Simulation summary

We ran r²SCAN with semicore states on an In atom (bonded to 6 O at 2.13 to 2.43 Å) in amorphous InGaZnO4 of low density (4.75 g/cm³) (defect-free, quenched sample 3) (remark: such values missed their lab check, which had only other elements; a learned potential made the glass; the sign means little, as η is near 1) and found that its quadrupole coupling C_Q of ¹¹⁵In is -106 MHz.